1. CsK2InCl4 [P2/m, #10]: HSE06 hybrid DFT average Cs-site bond length (6 nearest neighbors) 3.403 angstrom